| formula | symmetry | case | functional | remark | result | experiment |
|---|---|---|---|---|---|---|
| TaV deposited on a-SiO$_{2}$ | - | - | r2SCAN with HSE06 band edges | a learned potential made the glass; doubtful | p-type Schottky barrier 5.081 eV | - |
| CdZnTe$_{2}$(001) covered by NbB$_{2}$ | - | - | r2SCAN with HSE06 band edges | this method failed a lab check: a barrier's change between two contacts on one III–V crystal; this method failed a lab check: a barrier's change between two nitrides or other such compounds on Si or Ge | n-type Schottky barrier 0.76 eV; p-type Schottky barrier 0.72 eV | - |
| Ca$_{5}$P$_{3}$O$_{12}$F(10-11) contacted by Co$_{2}$Si(001) | - | - | r2SCAN+rVV10 with HSE06 band edges | this method failed a lab check: a barrier's change between two metals on one substrate | n-type Schottky barrier 3.52 eV; p-type Schottky barrier 4.03 eV | - |
| I-42d AgInSe2(110) on F-43m GaSb(110) | - | - | r2SCAN+rVV10 with dielectric-dependent hybrid r2SCAN band edges | not checked against measurements | ΔE$_{v}$ (AgInSe$_{2}$ relative to GaSb) -1.10 eV; ΔE$_{c}$ (AgInSe$_{2}$ relative to GaSb) -0.63 eV | - |
| Pt(001) contact on GaAs(001) with As replaced by O at the interface | - | 1.56×10¹⁴ per cm² | HSE06 | a lone dopant may differ; an idealized interface; the same calculation in r2SCAN failed its lab check on Si and Ge | energy difference ΔE (As site in the bulk-like region of GaAs minus main interfacial site) 1.63 eV; energy on the As site in the fourth atomic layer of GaAs relative to the main interface site 0.74 eV; energy for As-site substitution in the second GaAs atomic layer with respect to the main interfacial site 0.00 eV | - |
| hexagonal C(0001) on Y$_{2}$SiO$_{5}$(20-1) | - | - | r2SCAN+rVV10 | this method failed a lab check: work of separation | separation work 0.34 J m⁻² | - |
| C-doped type-B CoSi$_{2}$/Si(111) interface (C on Si site) | - | 1.95×10¹⁴ per cm² | r²SCAN | another sort of site lies lower; a nearly equal site gives another shift; the contact is strongly strained; a lone dopant may differ; an idealized interface; this method failed its lab check | ΔE vs. main interface site (Si site, Si interior) -0.03 eV; E(Si site, 6th atomic layer of Si) − E(main interface site) -0.03 eV; dopant energy on the Si lattice site in the third Si atomic layer from the interface, relative to the primary interface site 0.00 eV; solute energy relative to the main interface site (Si site, second atomic layer on the Si side) 0.01 eV; site energy w.r.t. the main interface site (substitutional, 1st Si atomic layer) 0.73 eV; energy difference ΔE (Co site in the bulk-like region of CoSi$_{2}$ minus main interfacial site) 0.52 eV | - |
| Fm-3m LaH2(110) on I-42d ZnSiAs2(110) | - | - | r2SCAN+rVV10 | this method failed a lab check: work of separation | separation work 1.76 J m⁻² | - |
| junction between In$_{x}$Ga$_{1-x}$P (x = 0.9375) and In$_{0.6875}$Ga$_{0.3125}$As$_{0.5625}$P$_{0.4375}$, strained to InP (001) | - | - | HSE06 + spin-orbit coupling | - | ΔE$_{c}$ (In$_{0.6875}$Ga$_{0.3125}$As$_{0.5625}$P$_{0.4375}$ relative to In$_{0.9375}$Ga$_{0.0625}$P) -0.202 eV; ΔE$_{v}$ (In$_{0.9375}$Ga$_{0.0625}$P relative to In$_{0.6875}$Ga$_{0.3125}$As$_{0.5625}$P$_{0.4375}$) -0.278 eV; calculated band gap of In$_{0.9375}$Ga$_{0.0625}$P 1.365 eV; calculated band gap of In$_{0.6875}$Ga$_{0.3125}$As$_{0.5625}$P$_{0.4375}$ 0.884 eV | - |
| SiO$_{2}$(amorphous)/HfO$_{2}$(largely crystalline) with a layer of 50% Bi–50% Zr mixed oxide | - | - | r2SCAN with HSE06's opening | a learned potential made the glass | calculated slab band gap 4.440 eV | - |
| TiSe(10-10) on TiO$_{2}$(101) (I4$_{1}$/amd) | - | - | r2SCAN+rVV10 | this method failed a lab check: work of separation | separation work 0.87 J m⁻² | - |
| crystalline HfZr deposited on a-Al$_{2}$O$_{3}$, with 4.5 O/nm² at the interface | - | - | r²SCAN | a learned potential made the glass | work function of the separated electrode 3.914 eV; unrelaxed work of separation 2.619 J m⁻² | - |
| P-3m1 PtTe2(0001) on Pnma PtSi(101) | - | - | r2SCAN+rVV10 | - | separation work 1.22 J m⁻²; minimum interfacial distance 2.66 Å; work function difference (PtTe$_{2}$ minus PtSi) -0.61 eV | - |
| Si→Sb substitution at the NiSi$_{2}$(110)/Si(110) junction interface | - | 1.59×10¹⁴ per cm² | HSE06 | a nearly equal site gives another shift; an idealized interface; the same calculation in r2SCAN failed its lab check | ΔE vs. main interface site (Si site, Si interior) 0.65 eV; dopant energy on the Si lattice site in the third Si atomic layer from the interface, relative to the primary interface site 0.34 eV; solute energy relative to the main interface site (Si site, second atomic layer on the Si side) 0.10 eV; site energy w.r.t. the main interface site (substitutional, 1st Si atomic layer) 0.00 eV; energy difference ΔE (Si site in the bulk-like region of NiSi$_{2}$ minus main interfacial site) 1.21 eV | - |
| InAlP$_{2}$(001) covered by Cd | - | - | r²SCAN | - | interfacial energy per unit area (γ$_{int}$) 0.49 J m⁻² | - |
| YOF(0001) on MnF$_{2}$(100) | - | - | r2SCAN+rVV10 | - | separation work 0.82 J m⁻²; minimum interfacial distance 2.04 Å; interface dipole potential step ΔV -1.09 eV | - |
| AlGaSb$_{2}$(110) covered by ScNi$_{2}$ | - | - | r2SCAN with HSE06 band edges | this method failed its lab check | n-type Schottky barrier 0.27 eV; p-type Schottky barrier 0.58 eV | - |
| Si(111) covered by MnSi, with interfacial Ge | - | - | r2SCAN with HSE06 band edges | this method failed its lab check | n-type Schottky barrier 0.41 eV; p-type Schottky barrier 0.71 eV | - |
| β-Ga$_{2}$O$_{3}$(010) covered by ZrN | - | - | r²SCAN | - | interfacial energy per unit area (γ$_{int}$) 0.08 J m⁻² | - |
| GaN(10-10) covered by Ru | - | - | r2SCAN with HSE06 band edges | this method failed its lab check | n-type Schottky barrier 1.32 eV; p-type Schottky barrier 1.83 eV | Ru on GaN: Schottky barrier for electrons = 0.73 eV (n-type, Pt/Ru bilayer contact, I-V) |
| a-LaO$_{0.91}$N$_{0.39}$ gate dielectric on GaAs | - | - | dielectric-dependent PBE0 | a learned potential made the glass; this method failed its lab check | calculated E$_{g}$ of the dielectric 2.798 eV | - |
| Pd(001) on ZrO2(110) (polar orthorhombic hafnia structure) | - | - | r2SCAN+rVV10 | - | interface spacing 2.07 Å | - |
| As$_{2}$Te$_{3}$(001)/TiO$_{2}$(112) (I4$_{1}$/amd) | - | - | r2SCAN+rVV10 with HSE06 band edges | - | ΔE$_{v}$ (As$_{2}$Te$_{3}$ relative to TiO$_{2}$) 3.27 eV; ΔE$_{c}$ (As$_{2}$Te$_{3}$ relative to TiO$_{2}$) 0.34 eV | - |
| Ge(110) covered by ErAu | - | - | r²SCAN | - | interfacial energy per unit area (γ$_{int}$) 0.33 J m⁻² | - |
| YSi(001) on KAgO(110) | - | - | r2SCAN+rVV10 | - | minimum interfacial distance 2.14 Å; interface dipole potential step ΔV 1.77 eV | - |
| PdCu$_{3}$(100) on SrHfO$_{3}$(010) | - | - | r2SCAN+rVV10 | this method failed a lab check: work of separation | separation work 1.45 J m⁻² | - |
| Hf$_{5}$Si$_{3}$(10-10) on ZrSi$_{2}$(010) | - | - | r2SCAN+rVV10 | - | separation work 4.79 J m⁻²; minimum interfacial distance 2.70 Å; work function difference (Hf$_{5}$Si$_{3}$ minus ZrSi$_{2}$) -1.39 eV | - |
| SnF$_{3}$(110) contacted by Sr$_{3}$SnO(110) | - | - | r2SCAN+rVV10 with HSE06 band edges | this method failed a lab check: a barrier's change between two metals on one substrate | n-type Schottky barrier 0.44 eV; p-type Schottky barrier 3.53 eV | - |
| Fm-3m HfB12(110) on Pnnm RuSb2(110) | - | - | r2SCAN+rVV10 | - | minimum interfacial distance 2.20 Å; interface dipole potential step ΔV 0.63 eV | - |
| BP | F-43m | - | r2SCAN+rVV10 | - | calculated energy gap 1.4 eV | band gap = 2.0 eV (298 K) |
| a-Ga$_{2}$Zr$_{2}$O$_{7}$ gate dielectric on 4H-SiC | - | - | r2SCAN with hybrid band edges | a learned potential made the glass; this method failed a lab check: barrier for electrons | electron barrier height 0.231 eV | - |
| Ru$_{3}$Tc deposited on a-ZrO$_{2}$ | - | - | r²SCAN | a learned potential made the glass; this method failed a lab check: effective work function on HfO₂ | effective workfunction Φ$_{eff}$ 4.374 eV | - |